Mg2Sc2MoWO8 in C2/m; PBEsol (remark: not the ground state); largest single-site spin moment (m_max) 0.964 Bohr magnetons
MnCu2SiSe4 in #121, -0.8% biaxial strain in the (001) plane; M06-SX; largest single-site spin moment (m_max) 4.543 Bohr magnetons
Bi2CeLi3 in #164, +1.5% biaxial strain in the (10-10) plane; TASK; largest single-site spin moment (m_max) 0.962 Bohr magnetons
MoLi2NaF6 in #148, +3% uniaxial strain along [0001]; mBJ; largest single-site spin moment (m_max) 2.743 Bohr magnetons